Computed values

When vanadium incorporated on the Ge sublattice in tetragonal GeO2 (charge 0, spin 1/2, about D2h symmetry, nucleus: V with 6 O at 1.91 to 1.92 Å, part of the defect and with the most spin) is calculated with PBEsol on HSE06 geometries (remark: not checked against measurements), the ⁵¹V quadrupolar coupling constant is -9.11 MHz.
We ran PBE0-D3(BJ) on r2SCAN+rVV10 geometries on one CO molecule in a-As2Se3 (at one cell's lowest site, centred 2.7 Å from the nearest atom of the undisturbed glass, closest contact C to As 2.76 Å) (remark: not checked against measurements; a learned potential made the glass) and found that its solution energy E_sol (gas-phase reference, negative = bound) is -0.19 eV.